Crystal, Symmetry, Functional, net spin moment with SOC [μB per formula unit]
Ca4GeBi, "C2/c, No. 15", r²SCAN, 0.34
Pu5Si3, I4/mcm, r²SCAN, 28.14
BaCa3Au, "Pm-3m, No. 221", r²SCAN, 0.02
Bi2V3(PO4)6, "P1, No. 1", r2SCAN+U, 3.00
La8Sb5Te, I-4, r2SCAN+rVV10, 1.10
Tl2BaFe3F12, "C2/m, No. 12", r2SCAN+U, 4.00
LiAmTiO4, P4/nmm, r²SCAN, 5.84
AuBe5-type HfNi5, -, r²SCAN, 1.58